DFT results

* monoclinic InSnI₂Br (Cm, No. 8): WC calculated smallest direct gap 1.333 eV
* trigonal In₂Ga₂PAs₃ (P3m1, No. 156): hybrid DFT (HSE06) calculated smallest direct gap 0.557 eV
* monoclinic ZrS₃ (P2₁/m, No. 11), -1.2% biaxial strain parallel to (001): HSE06+D3(BJ) calculated smallest direct gap 1.967 eV; vs experiment: unstrained ZrS3 (ZrSe3 type, P21/m): smallest direct gap = 2.57 eV (single crystal, E perpendicular to b, optical absorption)
* berndtite (SnS₂) (P3̄m1, No. 164), +2.4% axial strain in the [112̄0] direction: HSE06+D3(BJ) calculated smallest direct gap 2.722 eV, energy relative to the unstrained cell 4.805 meV/atom, uniaxial stress, positive in tension 2.902 GPa; vs experiment: unstrained SnS2 (CdI2 type, P-3m1): smallest direct gap = 2.88 eV (single crystal, forbidden direct transitions, optical absorption)
* monoclinic Rb₃In₂I₅ (C2/m, No. 12): DFT (PBEsol) calculated smallest direct gap 2.331 eV
* tetragonal InGa₂AlSb₄ (I4̄, No. 82): mTASK calculated smallest direct gap 1.137 eV
* In2GaAl2As5 (I-4m2), on the lattice of In2GaAl2P5: hybrid DFT (HSE06) calculated smallest direct gap 1.876 eV
* monoclinic YSeO₃F (P2₁/m, No. 11), +1.5% strain along the [100] axis, no transverse cell relaxation: SCAN0 calculated smallest direct gap 6.578 eV
* monoclinic TlSbF₄ (C2, No. 5), +2% biaxial strain parallel to (001): DFT-LDA calculated smallest direct gap 4.087 eV
* trigonal GaAl₅P₆ (P3m1, No. 156): hybrid DFT (HSE06) calculated smallest direct gap 3.085 eV
* GeSi3C4 (P-4m2), +3% uniaxial strain along [001]: HISS calculated smallest direct gap 2.956 eV
* hexagonal Kr (P6₃/mmc, No. 194), under 2 GPa: LDA+SOC calculated smallest direct gap 6.587 eV; vs experiment: Kr (solid, Fm-3m) at ambient pressure: band gap = 11.6 eV (single crystal)
* monoclinic InAl₃N₃As (Pm, No. 6), under 16 GPa: hybrid DFT (HSE06) (remark: doubtful) calculated smallest direct gap 0.272 eV
* B7P2As3Sb2 (R3m): hybrid DFT (HSE06) calculated smallest direct gap 2.084 eV
* Sr4YSc7O16 (Pm), at 8 GPa: MGGAC calculated smallest direct gap 4.316 eV
* RuAsP (Pmn21), +3% biaxial strain in the (001) plane, other dimensions held: rev-vdW-DF2 calculated smallest direct gap 0.780 eV
* orthorhombic InAl₃N₄ (Amm2, No. 38), -2.4% strain along the [100] axis, no transverse cell relaxation: MN15-L calculated smallest direct gap 2.316 eV
* cubic HfAuIn (F4̄3m, No. 216), +2% biaxial strain parallel to (001): MS2 calculated smallest direct gap 0.663 eV
* monoclinic KAuI₂ (C2/m, No. 12), using the TlAuI₂ cell parameters: B1WC calculated smallest direct gap 4.037 eV
* anatase HfO₂ (I4₁/amd, No. 141), -2% axial strain in the [001] direction: hybrid DFT (HSE06) calculated smallest direct gap 6.286 eV; vs experiment: unstrained HfO2 (phase not stated): smallest direct gap = 5.9 eV
* hexagonal Mg₂ZnO₃ (P6̄m2, No. 187), -1% biaxial strain parallel to (0001): evGW@r²SCAN calculated smallest direct gap 5.520 eV
* cubic Cs₂LuAgBr₆ (Fm3̄m, No. 225): hybrid DFT (HSE06) calculated smallest direct gap 4.592 eV
* cubic K₂PtF₆ (Fm3̄m, No. 225): hybrid DFT (HSE06) calculated smallest direct gap 4.969 eV
* trigonal InBiCl₆ (P312, No. 149): HSE06+D3 calculated smallest direct gap 4.742 eV
* orthorhombic BSe (Fmm2, No. 42): rVV10 calculated smallest direct gap 2.920 eV
* CuIn3P2Se2 (P-4m2): LAK calculated smallest direct gap 0.531 eV
* rhombohedral CdSnO₃, -0.75% axial strain in the [112̄0] direction: hybrid DFT (HSE06) calculated smallest direct gap 2.907 eV, energy relative to the unstrained cell 0.410 meV/atom, uniaxial stress, positive in tension -1.344 GPa; vs experiment: unstrained CdSnO3 (ilmenite, R-3): band gap = 3.07 eV
* rhombohedral Pb₃GeS₃Se (R3m, No. 160): HISS calculated smallest direct gap 0.938 eV
* orthorhombic KZrF₅ (Immm, No. 71), -1% biaxial strain parallel to (001): DD-r²SCANH calculated smallest direct gap 12.81 eV
* hexagonal SiGe (P6̄m2, No. 187), under 1.5 GPa: M06-SX calculated smallest direct gap 1.268 eV
* Sc2InAl2N5 (R-3m): MS2 calculated smallest direct gap 2.030 eV
* Ba3In2O6 (I4/mmm), +1% biaxial strain in the (110) plane: hybrid DFT (HSE06) calculated smallest direct gap 2.803 eV